crystal & space group & functional & calculated min. direct gap [eV] & median of the optical transition energies [eV] \\
\hline
Cs5AuO2Te & P4/mmm & HSE06 & 2.219 & 6.963 \\